{"formula": "Sc3S2", "sg": "R-3c, no. 167", "case": "(0001) facet, 11.7 Å thick layer", "xc": "DFT (LDA)", "remark": "doubtful: it includes the strain energy of another functional's geometry", "surface energy [J/m²]": 1.38}
{"formula": "IrCo6Ni5", "sg": "Cmmm, no. 65", "xc": "DFT-r2SCAN", "density of states within about 0.4 eV of the Fermi level [states/eV per atom]": 0.856, "spin polarisation near the Fermi level [%]": -63.12, "largest spin moment on one atom [μB]": 2.020}
{"formula": "Ta3S5", "sg": "P1, no. 1", "case": "S-site As (site 7 of 10), 1/20 substitution", "xc": "DFT-r2SCAN", "lattice constant a [Å]": 5.808, "lattice constant b [Å]": 7.132, "lattice constant c [Å]": 7.896, "mean distance from the doped site to its 3 nearest neighbours [Å]": 2.577, "change in volume per atom [%]": 0.517}
{"formula": "ScPdSn", "sg": "P-62c, no. 190", "case": "neutral Sc-on-Pd antisite (10-fold site), 36 atoms/cell", "xc": "DFT-r2SCAN", "density of states within about 0.4 eV of the Fermi level [states/eV per atom]": 0.452}